DFT results

compound  symmetry  case  theory  remark  result
tetragonal BaAuIn2Si  #107  -  hybrid DFT (HSE06)  -  average DOS within approximately ±0.2 eV of the Fermi level 0.257 states/eV per atom
tetragonal copper monoxide (CuO)  #131  ε_biax = +4.5% in the (100) plane  r2SCAN+rVV10  -  average DOS within approximately ±0.2 eV of the Fermi level 0.566 states/eV per atom; average v_F 2.886 10⁵ m/s; strain energy per atom 40.97 meV per atom; average in-plane normal stress (+ tensile, − compressive) 13.60 GPa
rhombohedral Hf2AlC  #166  same cell size and shape as Hf2GaC  hybrid DFT (HSE06)  -  average DOS within approximately ±0.2 eV of the Fermi level 0.226 states/eV per atom; average v_F 6.367 10⁵ m/s
BaAu  R-3m  on the lattice of BaIr  LAK  doubtful  average DOS within approximately ±0.2 eV of the Fermi level 0.527 states/eV per atom; average v_F 2.985 10⁵ m/s
rhombohedral Pb2ZnSnTe4  #166  same cell size and shape as Pb2CdSnTe4  OFR2  -  average DOS within approximately ±0.2 eV of the Fermi level 0.034 states/eV per atom
hexagonal Ti6GaSi  #187  -  DFT (PBEsol)  -  average DOS within approximately ±0.2 eV of the Fermi level 0.746 states/eV per atom; isotropic shear modulus μ (Hill approximation) 28.75 GPa; isotropic Young's modulus in the Voigt–Reuss–Hill (VRH) scheme 80.53 GPa; elastic stiffness coefficient c11 162.8 GPa; elastic stiffness coefficient c12 151.5 GPa; elastic stiffness coefficient c13 82.40 GPa
EuMn2Bi2  P-3m1  -  hybrid DFT (HSE06)  not the ground state  average DOS within approximately ±0.2 eV of the Fermi level 0.051 states/eV per atom; spin polarisation near the Fermi level -48.54 %; isotropic shear modulus μ (Hill approximation) 22.68 GPa; isotropic Young's modulus in the Voigt–Reuss–Hill (VRH) scheme 56.86 GPa; elastic stiffness coefficient c11 72.46 GPa; elastic stiffness coefficient c12 26.20 GPa
Zr2Co2Ag  Immm  -  optB88-vdW+SOC  -  average DOS within approximately ±0.2 eV of the Fermi level 0.864 states/eV per atom; largest on-site spin moment 0.378 μ_B; largest magnitude of the atomic orbital moment μ_L 0.032 μ_B